Relaxed structures from a DFT study of an ordered monolayer of the phosphonic acid C12H27O3P (R-PO(OH)2 → RPO3H* + ½ H2, R = dodecyl) on bare Ti(0001)

They can include metastable forms, forms that only their symmetry keeps from distorting, and reference structures, such as a clean host or a free molecule. Many lattices were held, and may come from another functional. Learned potentials proposed many of the starting structures, and made any amorphous part.

A slab (12 C, 26 H, 3 O, 1 P and 16 Ti atoms), relaxed in rev-vdW-DF2 with the first 8 atoms held:
58
Lattice="-5.8552 0 0 0 -5.0707 0 0 0 48" pbc="T T F"
Ti -2.928 -3.381 1
Ti 0 -3.381 1
Ti -4.391 -0.845 1
Ti -1.464 -0.845 1
Ti -4.391 -4.226 3.313
Ti -1.464 -4.226 3.313
Ti -2.928 -1.69 3.313
Ti 0 -1.69 3.313
Ti -1.527 -0.95 5.61
Ti -4.261 -0.745 5.646
Ti -5.822 -3.51 5.722
Ti -3.046 -3.268 5.737
Ti -1.557 -4.275 7.734
Ti -5.83 -1.581 7.656
Ti -2.953 -1.633 7.953
Ti -4.401 -4.378 8.2
O -1.205 -2.658 9.148
O -5.014 -3.874 10.101
P -0.336 -2.952 10.438
H -5.2 -1.025 10.352
O -5.704 -1.567 11.042
H -1.999 -4.423 11.204
H -2.89 -2.038 11.503
C -1.417 -3.623 11.703
C -2.336 -2.553 12.312
H -0.785 -4.107 12.468
H -4.024 -3.814 12.808
H -1.715 -1.782 12.803
H -4.603 -1.374 13.21
C -3.337 -3.115 13.322
C -4.126 -1.99 13.995
H -2.802 -3.712 14.088
H -0.027 -3.171 14.475
H -3.42 -1.321 14.524
H -0.639 -0.748 14.72
C -5.198 -2.459 14.977
C -0.154 -1.297 15.553
H -4.726 -3.028 15.804
H -5.321 -0.571 16.029
H -1.901 -2.458 16.097
H -2.537 -0.03 16.282
C -1.217 -1.723 16.564
C -2.028 -0.551 17.118
H -0.728 -2.258 17.402
H -1.341 -4.876 17.562
H -3.742 -1.728 17.715
H -4.396 -4.357 17.859
C -3.067 -0.97 18.158
C -3.901 -4.88 18.702
H -2.556 -1.477 19.001
H -3.233 -4.131 19.171
H -5.618 -1.004 19.239
H -0.47 -3.641 19.43
C -4.961 -0.251 19.712
C -5.804 -4.166 20.249
H -4.464 -0.77 20.553
H -5.176 -3.423 20.768
H -0.714 -4.517 20.959

A slab (16 Ti atoms), relaxed in rev-vdW-DF2 with the first 8 atoms held:
16
Lattice="-5.8552 0 0 0 -5.0707 0 0 0 48" pbc="T T F"
Ti -2.928 -3.381 1
Ti 0 -3.381 1
Ti -4.391 -0.845 1
Ti -1.464 -0.845 1
Ti -4.391 -4.226 3.313
Ti -1.464 -4.226 3.313
Ti -2.928 -1.69 3.313
Ti 0 -1.69 3.313
Ti -5.831 -3.425 5.691
Ti -2.956 -3.35 5.698
Ti -1.481 -0.889 5.682
Ti -4.354 -0.821 5.688
Ti -1.476 -4.251 7.798
Ti -5.835 -1.705 7.793
Ti -4.379 -4.248 7.873
Ti -2.927 -1.692 7.874
